formula; symmetry; case; experiment; functional; calculated electronic band gap [eV]
Hg4SSeTe2; Cm; on the lattice of Cd4SSeTe2; -; GGA-PBEsol; 0.00
Hf3WTi2N6; C2/m; on the lattice of Hf3ZrTi2N6; -; optB88-vdW; 0.00
beta-quartz silica; -; uniaxially strained by -0.75% along [11̄00]; unstrained SiO2 (phase not stated): band gap 9.0 eV (300 K); r2SCAN+D3(BJ); 6.31
YScNb2O8; P1; -0.5% uniaxial strain along [010]; -; RPBE; 2.86